We ran binary-encounter-Bethe (BEB) theory on G0W0 levels//ωB97X-D3(BJ) on gaseous BH2Me (name: methylborane) (remark: not checked against measurements) and found that its total cross section for ionization by electron impact at 200 eV is 4.43 Å², its total cross section for ionization by electron impact at 500 eV is 2.54 Å² and its total cross section for ionization by electron impact at 1000 eV is 1.53 Å².
When gaseous C2F5Cl (name: chloropentafluoroethane) is calculated with binary-encounter-Bethe (BEB) theory on G0W0 levels//ωB97X-D3(BJ) (remark: not checked against measurements), the total cross section for ionization by electron impact at 200 eV is 10.3 Å², the total cross section for ionization by electron impact at 500 eV is 6.73 Å² and the total cross section for ionization by electron impact at 1000 eV is 4.26 Å².